Calculated properties

InGa3N4 in P-4m2, +1.5% uniaxial strain along [100] / r²SCAN / E(ε) − E(0): 2.072 meV atom⁻¹ / uniaxial stress (tension positive): 3.633 GPa
Mg₃ZnO₄ in P4/nmm, #129, -2.25% biaxial strain parallel to (001) / vdW-DF-cx / E(ε) − E(0): 10.45 meV atom⁻¹ / avg. in-plane stress (+ = tension): -8.152 GPa
CuIn₃Sb₂Te₂ in P4̄m2, #115, -3% [100] uniaxial strain / PET-OMAD-S (machine-learned potential) / E(ε) − E(0): 4.719 meV atom⁻¹ / uniaxial stress (tension positive): -1.580 GPa
InAlO₃ in R3m, #160, -1.2% biaxial strain parallel to (112̄0) / r²SCAN / E(ε) − E(0): 3.494 meV atom⁻¹ / avg. in-plane stress (+ = tension): -3.936 GPa
Cu₂Ga₂STe₃ in C2, #5, [100], [010] shear strain component = +5.4% / r²SCAN / E(ε) − E(0): 9.573 meV atom⁻¹ / shear stress: 2.278 GPa
CuAlGaS₃Br in Cm, #8, [001], [010] shear strain component = +1.5% / PBEsol / E(ε) − E(0): 0.401 meV atom⁻¹ / shear stress: 0.408 GPa
ZrSnPtS6 in P3m1, +0.75% shear strain between [1-100] and [0001] / rev-vdW-DF2 / E(ε) − E(0): 0.047 meV atom⁻¹ / shear stress: 0.099 GPa
aluminium monoxycarbide in R3̄m, #166, +1% biaxial strain parallel to (112̄0) / MACE-MPA-0 (machine-learned potential) / E(ε) − E(0): 2.009 meV atom⁻¹ / avg. in-plane stress (+ = tension): 3.058 GPa